DFT results

With PBEsol+SOC, we obtain for tetragonal NpOSe (space group P4/nmm) (remark: doubtful) a density of states within about 0.4 eV of the Fermi energy of 1.457 states/eV per atom.

With hybrid DFT (HSE06), we obtain for Ta_{Fe}^{×} in tetragonal Ti2TaFe (space group P4/mmm) (32-atom cell) a density of states within about 0.4 eV of the Fermi energy of 0.607 states/eV per atom.

Calculations on a neutral Ru vacancy in Sr2RuGa3 (space group P63/mmc) (36-atom cell) with optPBE-vdW yield a density of states within about 0.4 eV of the Fermi energy of 0.634 states/eV per atom.

Calculations on Zn substituting for Mg in Ca2Mg3Pd (space group R-3m) (8.33% Zn) with MS-B86bl yield a density of states within about 0.4 eV of the Fermi energy of 0.599 states/eV per atom.

Calculations on A15 Cr3Ir with optB88-vdW yield a density of states within about 0.4 eV of the Fermi energy of 1.417 states/eV per atom.

Calculations on V_{Ta}^{×} (next to 3 C and 3 N) in monoclinic Ta4WC2N3 (space group Cm) (30-atom cell) with DFT (PBEsol) yield a density of states within about 0.4 eV of the Fermi energy of 0.310 states/eV per atom.

Calculations on CaZn3Ge2 (space group C2/m) with HSE12s yield a density of states within about 0.4 eV of the Fermi energy of 0.177 states/eV per atom.

Calculations on niggliite (PtSn) with DFT (PBEsol) yield a density of states within about 0.4 eV of the Fermi energy of 0.341 states/eV per atom.

With rVV10, we obtain for orthorhombic Nb4Cu3 (space group Cmmm) a density of states within about 0.4 eV of the Fermi energy of 0.903 states/eV per atom.

Calculations on Ti substituting for Cr in CrCo2Zn2 (space group I4/mmm) (1 in 5) with hybrid DFT (HSE06) (remark: doubtful: the cells may differ in a second way, such as a distortion that only some of them made, so their differences needn't come from the stated change) yield a density of states within about 0.4 eV of the Fermi energy of 0.300 states/eV per atom.

Calculations on L11 PtCu with DFT (LDA) yield a density of states within about 0.4 eV of the Fermi energy of 0.534 states/eV per atom.

Calculations on a neutral Au vacancy in V2AuS4 (space group Imm2) (35-atom cell) with DFT (r2SCAN) yield a density of states within about 0.4 eV of the Fermi energy of 0.598 states/eV per atom.

With hybrid DFT (HSE06), we obtain for Zr_{Al} in B8 aluminum arsenide (1 in 18) (remark: doubtful) a density of states within about 0.4 eV of the Fermi energy of 0.093 states/eV per atom.

With BEEF-vdW, we obtain for rhombohedral Ca2IrB (space group R3m) a density of states within about 0.4 eV of the Fermi energy of 0.622 states/eV per atom.

With vdW-DF, we obtain for MgZr2N (space group R3m) a density of states within about 0.4 eV of the Fermi energy of 0.652 states/eV per atom.

With DFT (PBEsol), we obtain for hexagonal Ti3Mn3SiAs2 (space group P-62m) a density of states within about 0.4 eV of the Fermi energy of 0.685 states/eV per atom, a spin polarization around the Fermi energy of 18.12 % and a maximum atom-resolved spin moment of 0.396 μ_B.

Calculations on orthorhombic Pd3Hg4 (space group Immm) with WC yield a density of states within about 0.4 eV of the Fermi energy of 0.326 states/eV per atom.

With OFR2, we obtain for the B8 aluminum phosphide(11-20) surface (7.2 Å film) a density of states within about 0.4 eV of the Fermi energy of 0.256 states/eV per atom.

With DFT (r2SCAN), we obtain for V_{Sr}^{×} (8-fold site) in tetragonal Sr3Fe2O4Cl2 (space group I4/mmm) (33-atom cell) a density of states within about 0.4 eV of the Fermi energy of 0.200 states/eV per atom, a spin polarization around the Fermi energy of -58.80 %, a total spin moment per cell of 24.49 μ_B and a maximum atom-resolved spin moment of 3.631 μ_B.

With DFT (r2SCAN), we obtain for a neutral Zn vacancy in Mg5Ag4Zn (space group P4/mmm) (40-atom cell) a density of states within about 0.4 eV of the Fermi energy of 0.271 states/eV per atom.

With AM05, we obtain for D03 triiron aluminide a density of states within about 0.4 eV of the Fermi energy of 1.014 states/eV per atom, a spin polarization around the Fermi energy of -37.32 % and a maximum atom-resolved spin moment of 2.399 μ_B. In experiments on it, the ordered moment is 2.2 μB (for Fe, Fe_I site with eight Fe neighbours, ordered compound).

With DFT (LDA), we obtain for V_{P}^{×} in cubic americium phosphide (space group Fm-3m) (32-atom cell) a density of states within about 0.4 eV of the Fermi energy of 2.063 states/eV per atom, a spin polarization around the Fermi energy of 95.11 %, a total spin moment per cell of 98.71 μ_B and a maximum atom-resolved spin moment of 5.818 μ_B.

With vdW-DF-C09, we obtain for hexagonal Sc5Si3 (space group P63/mcm) a density of states within about 0.4 eV of the Fermi energy of 0.687 states/eV per atom.

Calculations on Fe_{Ni}^{×} (14-fold site) in monoclinic YFe4Ni8 (space group C2/m) (26-atom cell) with N12 yield a density of states within about 0.4 eV of the Fermi energy of 1.104 states/eV per atom, a spin polarization around the Fermi energy of -51.15 %, a total spin moment per cell of 28.49 μ_B and a maximum atom-resolved spin moment of 2.605 μ_B.